When Sr3Sn12P2Se13 (space group P1) (far pair) is calculated with PET-OMat-S (machine-learned potential) (remark: doubtful: the cells may differ in a second way, such as a distortion that only some of them made, so their differences needn't come from the stated change), the pair interaction energy (negative = attractive) is 0.035 eV.
We ran DFT (PBEsol) on tetragonal Ag4Ca5Ga2La (space group No. 123) (intermediate pair) (remark: doubtful) and found that its pair interaction energy (negative = attractive) is -0.035 eV.
When Zr5TaAsN5 (space group P1) (middle pair) is calculated with DFT (PBEsol) (remark: doubtful: the reference from which the result counts may be unsound), the pair interaction energy (negative = attractive) is -1.117 eV.
When triclinic CrFe8Ge3 (space group No. 2) (intermediate pair) is calculated with DFT (PBEsol) (remark: doubtful: the cell, or its vacuum, may be too small for this result), the pair interaction energy (negative = attractive) is -0.114 eV.